Calculations on copper substituting for cobalt in Hf2MnCo3 in R-3m, no. 166 (1 of 12 replaced) with hybrid DFT (HSE06) (remark: doubtful: it includes the strain energy of another functional's geometry) yield a substitution energy of 0.46 eV. Calculations on TiNi3 in C2/m, no. 12 with DFT (PBEsol) (remark: doubtful: the average over energy may be far from the value at the Fermi level itself, and can even change the other way) yield a density of states within about 0.4 eV of the Fermi level of 0.352 states/eV per atom.